1. AlNi in Pm-3m, ledge along [011] on the (100) surface terminated by the Al layer, unreconstructed, one layer high, from the vicinal (6 -1 1) surface with terraces 12.2 Å wide, second lowest-energy edge termination in PBEsol at midway chemical potentials, whose least coordinated atom is Al with 6 neighbours, stoichiometric: r2SCAN+rVV10 on rescaled PBEsol geometries (remark: such dipoles came out smaller than the few measured ones) step dipole moment per period (positive if it lowers the work function) 0.060 D